Calculated properties

rev-vdW-DF2 predicts that AuAlTeSe in P4/nmm (-0.5% biaxial strain in the (001) plane) has an ε<sub>⊥</sub> (normal to the (001) plane) of 0.748 %.
r2SCAN meta-GGA predicts that tetragonal Sr<sub>2</sub>RuTaO<sub>6</sub> in P4/mmm (biaxially strained by +0.8% in the (001) plane) has an ε<sub>⊥</sub> (normal to the (001) plane) of -0.332 %.
DFT (PBEsol) predicts that tetragonal TbTe<sub>2</sub> in P4/nmm (biaxially strained by +0.75% in the (001) plane) has an ε<sub>⊥</sub> (normal to the (001) plane) of -0.494 %.
DFT (PBEsol) predicts that tetragonal PdCoSi<sub>4</sub> in P4/mmm (biaxially strained by +1.5% in the (001) plane) has an ε<sub>⊥</sub> (normal to the (001) plane) of -2.137 %.